Calculated properties

GGA-PBE gives trigonal NbW<sub>2</sub>MoS<sub>8</sub> (#156) (remark: doubtful: it includes the strain energy of another functional's geometry) a formation energy from the elements of -0.86 eV/atom. rVV10 predicts that hexagonal Ca<sub>3</sub>Ag<sub>3</sub>AsP<sub>2</sub> (#189) (P-62m-ordered, unlike-pair fraction 44%) (remark: doubtful: it includes the strain energy of another functional's geometry) has a formation energy from the elements of -0.77 eV/atom. GGA-PBE predicts that trigonal ordered GeS<sub>0.75</sub>Se<sub>0.25</sub>Te (#156) (remark: doubtful: it includes the strain energy of another functional's geometry) has a formation energy from the elements of -0.01 eV/atom. As measured, BiSe (P-3m1) has a formation enthalpy of -48.1 kJ/mol (298.15 K, direct synthesis calorimetry). DFT-LDA gives cubic BiSe (#225) a formation energy from the elements of -0.13 eV/atom.